DFT results

| formula | system | functional | remark | formation energy in charge state 0 [eV] | formation energy in charge state -2 [eV] |
|---|---|---|---|---|---|
| oxygen interstitial (O_i) in amorphous InGaZnO$_{4}$ | at a site where it rests at charge 0 as a peroxide ion, with O bonded to In at 2.12 Å, In at 2.16 Å, and O bonded to In at 2.11 Å, Fermi level at the conduction band minimum, against ½O2 | HSE06 hybrid DFT | a learned potential made the glass; not checked against measurements, and a related check on crystals missed; one site in one model | 0.93 | -1.21 |